* Cd6SSe5 (space group P31m), neutral antisite sulfur on the selenium sublattice (site 1 of 2), relative to the pure elements, supercell of 36 atoms: DFT-HSE06 energy of formation -0.02 eV
* CdZn5SeTe5 (space group P3m1), neutral interstitial copper atom, 36-atom simulation cell: DFT (LDA) calculated widest band gap in the vicinity of the Fermi level 0.638 eV, calculated HOMO-LUMO energy gap ΔE_HL 0.000 eV
* MgCdHg2S4 (space group P-4m2): DFT-PBEsol volume per atom 24.5 Å^3/atom
* CaRh3GaGe (space group P-6m2), neutral Ga-on-Ge antisite, 36-atom cell: DFT-PBEsol density of states within about 0.4 eV of the Fermi energy 0.516 states/eV per atom